| Compound | Space group | Case | experiment | Method | Remark | Average electron effective mass [m₀] |
|---|---|---|---|---|---|---|
| 21R-silicon carbide | - | under biaxial strain of +1.5% in the (11-20) plane | unstrained SiC (α, P63mc): electron mass = 0.6 m_e (averaged effective mass) | GFN1-xTB (tight binding) | - | 0.59 |
| ordered Ga0.25Al0.75As | Cc | - | - | LDA | - | 0.09 |
| ordered Hf0.75Zr0.25O2 | P1 | under biaxial strain of +1.5% in the (001) plane | - | PBE | doubtful | 2.18 |
| ordered Mg0.25Cd0.25Zn0.5Te | Cm | under biaxial strain of +2.25% in the (001) plane | - | PBE | - | 0.09 |